compound & symmetry & system & method & aluminum-27 nuclear quadrupole coupling eQV_zz/h [MHz] & net unpaired spin inside the atomic Voronoi polyhedron [electrons] \\
\hline
2H-AlN & - & aluminum-site vacancy neighboring yttrium replacing aluminum, charge -1, spin 1, about Cs symmetry, nucleus: Al with 4 N at 1.78 to 1.92 Å, 3.14 Å from the atom with the most spin, mean of 2 alike & r2SCAN on HSE06 geometries & -6.49 & 0.001 \\
α-Al$_2$O$_3$ & R$\bar{3}$c, no. 167 & aluminum-site vacancy neighboring hafnium replacing aluminum, charge 0, spin 1, about C1 symmetry, nucleus: Al with 6 O at 1.82 to 1.98 Å, 1.93 Å from the atom with the most spin, mean of 2 alike & DD-PBE0 on HSE06 geometries & 3.26 & -0.007 \\